Calculated properties

A sheet of rhombohedral GeSe3Ti (R-3) (2L) was studied in r2SCAN+rVV10, where its maximum local spin moment equals 0.000 μ_B.

Within HISS, the monoclinic Gd2O7Si2 (010) surface (P21/c) (5.5 Å thick layer) is found to have a maximum local spin moment of 6.900 μ_B.

Within r2SCAN, monoclinic Ac2MnO6Zn (C2/m) is found to have a maximum local spin moment of 2.631 μ_B.

The (11-20) surface of V3PO7 (R3m) (12.0 Å film) was studied in r2SCAN, where its maximum local spin moment equals 1.685 μ_B.

Within r2SCAN+rVV10, a sheet of monoclinic MnSe4Sn (C2/m) (1L nanosheet) is found to have a maximum local spin moment of 3.392 μ_B.

the monoclinic Cd2Mn3O8 (110) surface (C2/m) (10.0 Å thick layer) was studied in r2SCAN (remark: not the ground state), where its maximum local spin moment equals 2.677 μ_B.

Within MS2, monoclinic CaCrF5 (C2/m) is found to have a maximum local spin moment of 2.800 μ_B.

Within r2SCAN, a neutral H interstitial defect in orthorhombic I5KRb4 (Immm) (supercell size: 30 atoms) (remark: doubtful: two programs disagree under PBEsol) is found to have a maximum local spin moment of 0.630 μ_B.

Within vdW-DF-cx, substitutional Ti on the Al site (site 1 of 2) in orthorhombic Al2AsIn4P5 (Pmm2) (substitution level 1/4) is found to have a maximum local spin moment of 0.905 μ_B.

the rhombohedral NdSe2Tl (11-20) surface (R-3m) (4.2 Å thick layer) was studied in PBEsol (remark: not the ground state), where its maximum local spin moment equals 2.979 μ_B.

cubic ErPb15S16 (Im-3m) was studied in r2SCAN (remark: doubtful), where its maximum local spin moment equals 2.542 μ_B.

Within HSE06, substitutional Fe on the Mn site in monoclinic MnNa2S4Ti (P2/m) (substitution level 1/4) is found to have a maximum local spin moment of 4.455 μ_B.